Calculated properties

Crystal	Case	Functional	Remark	Base-10 logarithm of the per-site net rate in s⁻¹ at 150 °C, assuming no competing reactions	Base-10 logarithm of the per-site net rate in s⁻¹ at 250 °C, assuming no competing reactions	Base-10 logarithm of the per-site net rate in s⁻¹ at 350 °C, assuming no competing reactions
a-SiO₂ (4.1 OH/nm²)	reaction [C4H9O3P]H* + HfI4 → [C4H9O3P]HfI3* + HI at a full inhibitor layer of butylphosphonic acid (bound by BuPO3H2 + OH* → PC4H10O3* + H2O; 3.4 per nm²), 1.45 nm² periodic slab, gas held at 10 Pa	transition-state theory on optB88-vdW//r2SCAN+rVV10	not checked against measurements; a chelated product may be lower; one patch of a glass that a learned potential made; the slab has a lower form; with estimated vibrations	4.0	3.9	3.9